Calculated properties

crystal & space group & method & result \\
\hline
Mg$_{2}$NbRh$_{3}$ & P-3m1 & r2SCAN meta-GGA & average volume per atom 15.1 Å³ per atom \\
V$_{2}$RuPt & C2/m & r2SCAN meta-GGA & elastic modulus c$_{46}$ -33.4 GPa \\
Cu$_{2}$GeF$_{6}$ & P4$_{2}$/mnm & r2SCAN meta-GGA & orbital-resolved DOS at E$_{F}$ for Cu 3d (eV⁻¹ per Cu atom) 0.29; orbital-resolved DOS at E$_{F}$ for Ge 4s (eV⁻¹ per Ge atom) 0.001; orbital-resolved DOS at E$_{F}$ for Ge 4p (eV⁻¹ per Ge atom) 0.001; orbital-resolved DOS at E$_{F}$ for F 2p (eV⁻¹ per F atom) 0.006 \\
Zr$_{4}$Pd$_{7}$Ga$_{6}$ & Im-3m & r2SCAN meta-GGA & absolute value of the nuclear quadrupole coupling constant of gallium 9.12 MHz; highest-frequency Ga NQR line 4.56 MHz \\
RbCuCl$_{3}$ & Pbcn & r2SCAN+rVV10 & net magnetization 0.00 Bohr magnetons per atom \\
NbCuAl & I4mm & r2SCAN meta-GGA & Re ε$_{r}$ at 633 nm wavelength 1.1; ε″(633 nm) 20 \\
Mn2IrN & P-6m2 & r2SCAN meta-GGA & DOS at E$_{F}$ with SOC 0.49 per eV per atom; cohesive energy per atom with spin-orbit coupling (SOC) 4.80 eV atom⁻¹ \\
Al$_{2}$S$_{2}$ICl & Cm & r2SCAN+SOC & valence-band spin-splitting energy 3 meV; valence-band spin-splitting strength α$_{v}$ 0.11 eV Å; magnitude of the conduction-band spin splitting 2 meV \\
Mn$_{2}$CoPt & P4/mmm & r2SCAN meta-GGA & magnitude of the Mn spin magnetic moment with spin-orbit coupling 3.58 μB; magnitude of the Co spin magnetic moment with spin-orbit coupling 1.57 μB; magnitude of the Pt spin magnetic moment with spin-orbit coupling 0.40 μB; total spin moment M$_{spin}$ with spin–orbit coupling (SOC) 9.04 μB per formula unit \\
La$_{2}$NI$_{3}$ & C2/m & r2SCAN+rVV10 & E$_{f}$ -1.80 eV atom⁻¹ \\
BaYPd$_{2}$Ga$_{2}$ & P-3m1 & r2SCAN meta-GGA & per-atom electron population of the occupied Ba(5p) states 5.9; E$_{F}$-referenced center of mass of the occupied Ba 5p partial DOS -13.84 eV; per-atom electron population of the occupied Y(4d) states 2.1; E$_{F}$-referenced center of mass of the occupied Y 4d partial DOS -2.70 eV; per-atom electron population of the occupied Pd(4d) states 9.3; E$_{F}$-referenced center of mass of the occupied Pd 4d partial DOS -3.24 eV \\
Mg2Ir12Si7 & P-6 & r2SCAN meta-GGA & absorption cross section per unit volume of a small sphere in water from 400 to 700 nm 12 μm²/μm³; absorption cross section per unit volume of a small sphere in water from 700 to 1350 nm 3.8 μm²/μm³ \\
NaScTe$_{2}$ & R-3m & r2SCAN+rVV10 shifted to the HSE06 gap & ordinary refractive index at 589 nm 3.70; refractive index n in the crystallographic c direction at λ = 589 nm 2.86 \\
Sc2Pd2Sn & R-3m & r2SCAN meta-GGA & DOS(E$_{F}$) 0.19 per eV per atom \\
MgFePt$_{6}$ & P4/mmm & r2SCAN meta-GGA & R at λ = 450 nm 63 %; R at λ = 550 nm 66 %; R at λ = 633 nm 69 %; R at λ = 650 nm 69 % \\
Rb3LaSb2Te6 & C2/m & r2SCAN+rVV10 & principal component of the electric field gradient at the lanthanum site 4.03 ×10²¹ V/m²; EFG asymmetry parameter η at the La site 0.10; absolute value of the nuclear quadrupole coupling constant of lanthanum 20.1 MHz; highest-frequency La NQR line 4.30 MHz; principal component of the electric field gradient at the antimony site -1.83 ×10²¹ V/m²; EFG asymmetry parameter η at the Sb site 0.04 \\